Computed values

CuZr2N2S2 [P2/m] | GGA-PBEsol | formation energy per atom: -1.3 eV atom⁻¹
Cs7K2Ag3As2I6 [R-3m] | r²SCAN+rVV10 | formation energy per atom: -1.2 eV atom⁻¹
Ce<sub>2</sub>Co<sub>3</sub>Ga [P6<sub>3</sub>/mmc] | r²SCAN | formation energy per atom: -0.2 eV atom⁻¹
Ba<sub>6</sub>La<sub>2</sub>Al<sub>3</sub>IrO<sub>15</sub> [Cmc2<sub>1</sub>] | r²SCAN | formation energy per atom: -3.1 eV atom⁻¹
PbBO<sub>3</sub> [R-3] | r²SCAN | formation energy per atom: -1.9 eV atom⁻¹
SmTc<sub>2</sub>Si<sub>2</sub> [I4/mmm], without spin polarization | r²SCAN | formation energy per atom: -0.7 eV atom⁻¹
Mg<sub>6</sub>TiO<sub>8</sub> [Cmcm] | r²SCAN | formation energy per atom: -3.0 eV atom⁻¹
KSc<sub>3</sub>In<sub>2</sub>Se<sub>6</sub> [Cmcm] | r²SCAN | formation energy per atom: -1.5 eV atom⁻¹
Si<sub>15</sub>O<sub>8</sub>N<sub>14</sub> [Cmc2<sub>1</sub>] | r²SCAN | formation energy per atom: -1.8 eV atom⁻¹
Li<sub>3</sub>AlGeSe<sub>5</sub> [Pna2<sub>1</sub>] | r²SCAN | formation energy per atom: -1.0 eV atom⁻¹
HfZrI8 [P2/c] | r²SCAN | formation energy per atom: -1.1 eV atom⁻¹
HfZrO<sub>4</sub> [P2<sub>1</sub>/c] | r²SCAN+rVV10 | formation energy per atom: -3.8 eV atom⁻¹
Cd2TeS [I-42d] | r²SCAN | formation energy per atom: -0.7 eV atom⁻¹
Sr<sub>32</sub>Te<sub>31</sub> [Pm-3m], without spin polarization | r²SCAN+rVV10 | formation energy per atom: -2.0 eV atom⁻¹
Ta<sub>2</sub>CS [P6<sub>3</sub>/mmc] | r²SCAN | formation energy per atom: -0.8 eV atom⁻¹
HfCoSi [Pnma] | r²SCAN | formation energy per atom: -0.8 eV atom⁻¹